gas-phase reaction Si3H8 + HF → SiH2(SiH3)F + SiH4 by CCSD(T)//PBE0-D3(BJ) (remark: not checked against measurements; the barrier from the reactants' complex may be much higher) => ΔH‡ (298 K), one step, relative to separated reactants 159.8 kJ/mol